dissociation of adsorbed cyclo[C(CHCHO)CHCHCHCH] into cyclo[C(CHCH)CHCHCHCH]* and O* on Rh(100) was studied in rev-vdW-DF2, where its O-C separation at the saddle point for the dissociating bond equals 2.05 angstrom, its magnitude of the imaginary vibrational wavenumber at the saddle point, slab kept rigid equals 381 cm-1, its net Bader charge of the adsorbate at the transition state equals -0.86 e and its zero-point energy contribution to the forward activation barrier equals -0.07 eV.